Simulation summary

* Sr2TiSnO6 (space group I4/m): PBEsol (remark: doubtful: it includes the strain energy of another functional's geometry) ΔEf -2.71 eV/atom
* Cd6Te5Se (space group Cm): vdW-DF ΔEf -0.49 eV/atom
* ordered Zr0.5Ti0.5Si2 (space group Amm2): LDA (remark: doubtful: it includes the strain energy of another functional's geometry) ΔEf -0.68 eV/atom
* CaCd3C4O12 (space group P-1): MACE-MPA-0 (machine-learned potential) ΔEf -1.73 eV/atom
* Sb2S3, 2D sheet: PET-MAD-S 1.6 (machine-learned potential) ΔEf -0.27 eV/atom
* antifluorite Na2S: MACE-MPA-0 (machine-learned potential) ΔEf -1.09 eV/atom [lab value: formation enthalpy -89.8 kcal/mol (291 K)]
* VNi3Te8 (space group C2/m): r²SCAN+rVV10 (remark: doubtful: it includes the strain energy of another functional's geometry) ΔEf -0.26 eV/atom
* In4GaAs4Sb (space group R3m): PBE (remark: doubtful: it includes the strain energy of another functional's geometry) ΔEf -0.22 eV/atom
* TaNb3O8 (space group Pmmm): r2SCAN ΔEf -2.81 eV/atom
* In2GaP2As (space group P3m1): PBE (remark: doubtful: it includes the strain energy of another functional's geometry) ΔEf -0.25 eV/atom
* Ta2NbN3 (space group Imm2): PW91 (remark: doubtful: it includes the strain energy of another functional's geometry) ΔEf -1.40 eV/atom
* Cu6Br2FI3 (space group P31m): LDA ΔEf -0.43 eV/atom
* GaAl2N3 (space group Cm): PBE (remark: doubtful: it includes the strain energy of another functional's geometry) ΔEf -1.21 eV/atom
* HfTiRuCu (space group P4mm): PBEsol ΔEf -0.40 eV/atom
* Ga4Te2SeS (space group Cm): r²SCAN+D4 (remark: doubtful: it includes the strain energy of another functional's geometry) ΔEf -0.53 eV/atom
* Hf5TiN6 (space group P4/mmm): PET-MAD-S 1.6 (machine-learned potential) ΔEf -1.91 eV/atom
* Pt2AgCu4Al3 (space group Cm): PBEsol (remark: doubtful: it includes the strain energy of another functional's geometry) ΔEf -0.31 eV/atom
* BaCuP (space group P63/mmc): PET-OMat-S (machine-learned potential) ΔEf -0.74 eV/atom
* rutile IrO2: PBE ΔEf -0.80 eV/atom [lab value: formation enthalpy -240.2 kJ/mol]
* SnPtS4 (space group P2/m): vdW-DF-cx ΔEf -0.56 eV/atom
* In3GaAl2As6 (space group Pm): PET-OMat-S (machine-learned potential) ΔEf -0.31 eV/atom
* LaYCl6 (space group P-6): r2SCAN (remark: doubtful: it includes the strain energy of another functional's geometry) ΔEf -2.69 eV/atom
* gamma-GaSe (space group R3m), sheet, 1 layer: PBE (remark: doubtful: it includes the strain energy of another functional's geometry) ΔEf -0.60 eV/atom
* Sb4Se3Te3 (space group P2/m), sheet, 1 layer: r2SCAN (remark: doubtful: it includes the strain energy of another functional's geometry) ΔEf -0.17 eV/atom